{"formula": "PtNi3Al6", "sg": "P3m1", "xc": "r2SCAN", "calculated E_gap [eV]": 0.00}
{"formula": "Zr5Ti3N8", "sg": "Cmm2, No. 35", "case": "neutral Ti vacancy (VTi) (site 1 of 2), 32-atom supercell, referenced to the pure elements", "xc": "PBEsol", "defect formation energy [eV]": 3.61}
{"formula": "Mg4HfAg5(101) surface", "sg": "P4/mmm, No. 123", "case": "d_slab = 12.5 Å", "xc": "PBEsol", "surface energy γ [J/m^2]": 1.32}
{"formula": "Ba3RuFe2O9", "sg": "P-3m1, No. 164", "xc": "PBEsol+U", "total magnetic moment per atom [μ_B/atom]": 0.79}
{"formula": "Ni2Al5", "case": "(001) film, about 10 Å thick, with In for the outermost Al", "xc": "PBEsol", "vacuum work function [eV]": 4.54}
{"formula": "HfSiC2", "sg": "P63mc, No. 186", "case": "substitutional Al on the Si site (AlSi) (site 1 of 2), doped with 25% aluminum", "xc": "r2SCAN", "length of lattice vector a [Å]": 3.323, "unit cell dimension c [Å]": 22.38, "average distance from the impurity site to the 4 nearest atoms [Å]": 2.046, "relative change in volume per atom [%]": 2.341}
{"formula": "InGa5P3Sb3", "sg": "P1, No. 1", "case": "neutral Sb antisite on the Ga site (SbGa) (site 5 of 5), 24-atom supercell, referenced to the pure elements", "xc": "rev-vdW-DF2", "remark": "doubtful: it includes the strain energy of another functional's geometry", "defect formation energy [eV]": 1.89}
{"formula": "Sn5O6", "sg": "P21/c, No. 14", "case": "substitutional N on the O site (NO) (site 2 of 3), 1-in-24 replacement", "xc": "r2SCAN+rVV10", "energy of substitution [eV]": 4.44}